DFT results

Compound & Symmetry & Case & measured & Functional & CBM depth below vacuum [eV] \\
\hline
α-SnS & - & free-standing 2D crystal, 3 layers & SnS (Pnma): electron affinity = 3.65 eV (single crystal, 300 K, XPS and IPES) & vdW-DF-cx & 3.44 \\
Bi2 O3(0001) surface & R$\bar{3}$c & 6.9 Å film & - & PBE+D3(BJ) & 1.84 \\
C3 Cd2 Mg1 N6(010) surface & C2/m & 5.2 Å film & - & DFT-LDA & 3.24 \\
Ta2O5 & Pmmn & (010) surface, 6.6 Å film & Ta2O5 (phase not stated): electron affinity = 3.2 eV & DFT (PBE) & 3.69 \\
Pb5 S4 Se1(100) surface & I4/mmm & 8.3 Å film & - & DFT-LDA & 3.73 \\
4H-SnSe$_2$ & - & free-standing 2D crystal, 2 layers & SnSe2 (P-3m1): electron affinity = 5.18 eV (n-type) & HSE06 hybrid DFT & 5.19 \\
Mo3 Na1 Se3(0001) surface & P6$_3$/m & 9.0 Å film & - & DFT (PBE) & 4.42 \\
Mg1 O2 Zn1(010) surface & C2/m & 7.6 Å film & - & DFT (PBEsol) & 4.13 \\